Computed values

r²SCAN+D3(BJ) run on Ca3GaN [Pm-3m] finished: DOS within ~0.4 eV of EF = 0.635 states/eV per atom